compound  system  method  remark  lattice constant (fixed at the monolayer value) [Å]  areal binding energy per interlayer interface [meV/Å²]  dipole potential step (upper vacuum relative to lower vacuum) [mV]  2D electric polarization along the upward surface normal [pC/m]
7L MoS2 (AbA BcB CaC AbA BcB CaC AbA)  sites lettered from the bottom, anions in capitals  optB86b-vdW  not checked against measurements  3.161  25.25  -356.0  -3.152
a 5-layer stack of WS2 in AbA BcB CbC AcA CaC stacking  sites lettered from the bottom, anions in capitals  optB86b-vdW  not checked against measurements  3.168  25.26  0.1  0.001
3-layer stack of BN in Ab Ba Ab stacking  sites lettered from the bottom, anions in capitals  optB86b-vdW  not checked against measurements  2.510  24.81  0.0  0.000